Calculated properties

| Formula | Symmetry | System | Theory | Remark | Effective mass of electrons [m₀] | measured |
|---|---|---|---|---|---|---|
| low cristobalite (silicon(IV) oxide) | - | - | DFT-PBE | - | 0.72 | SiO2 (amorphous): electron mass 0.5 m_e (film, tunnelling effective mass, thermally grown thin oxide, Fowler-Nordheim tunnelling) |
| ordered Sn0.125Si0.875C | P3m1, #156 | - | DFT (LDA) | - | 0.41 | - |
| K2TaNbO6 | P4/mmm | +3.6% shear strain between [100] and [001] | AM05 | doubtful | 0.40 | - |
| HfZr2O6 | P-3m1, #164 | - | AM05 | - | 0.87 | - |
| Ga3In2AsN4 | P1, #1 | - | DFT-PBE | doubtful: the gap is so narrow that the bands may be inverted | 0.04 | - |
| ordered Sc0.5In0.5N | P4/mmm, #123 | - | DFT-PBEsol | - | 0.11 | - |
| calcite-type gallium orthoborate | - | - | DFT (r2SCAN) | - | 0.53 | - |
| SnZrPb2O6 | P4mm, #99 | - | mBJ | - | 0.40 | - |
| Hf2LaKO6 | P4/mmm, #123 | - | DFT-PBEsol | - | 0.55 | - |
| Sn3SSe5 | P3m1, #156 | - | DFT (LDA) | - | 0.26 | - |
| antifluorite Li2Te | Fm-3m | - | DFT-PBEsol | - | 0.34 | - |
| zirconium chloride | P2/c, #13 | uniaxial strain ε = -3% along [010] | PBE+D3(BJ) | doubtful | 3.03 | - |
| ordered Mg0.375Zn0.625S0.5Se0.5 | Pm, #6 | uniaxial strain ε = +1.5% along [010] | DFT-PBEsol | - | 0.16 | - |
| ordered Cd0.25Hg0.25Zn0.5S | Cm, #8 | under biaxial strain of -2% in the (100) plane | DFT-PBEsol | - | 0.11 | - |
| CaTiMoO6 | P312 | - | DFT (r2SCAN) | - | 2.49 | - |
| Na3BiSe3 | P213 | at 0.5 GPa | DFT-PBE | - | 0.88 | - |
| chalcopyrite ZnSiAs2 | I-42d | -3% biaxial strain in the (100) plane | mBJ | - | 0.38 | - |
| WZrO5 | I4mm, #107 | - | DFT-PBE | - | 0.44 | - |
| H2SO3 | P1, #1 | - | rev-vdW-DF2 | - | 1.51 | - |
| Pb3ZrTi2O9 | Pmm2 | +2% biaxial strain in the (001) plane | DFT (r2SCAN) | doubtful | 1.24 | - |
| Mg2GeO2Se2 | Cm, #8 | - | DFT-PBEsol | - | 0.27 | - |
| Mg2HgSeTe2 | I-4m2, #119 | - | DFT (LDA) | - | 0.09 | - |
| Ti2SrSnO6 | P4mm, #99 | - | DFT-PBE | - | 0.91 | - |
| gallium orthoniobate | P21/c, #14 | - | DFT-PBEsol | doubtful | 1.22 | - |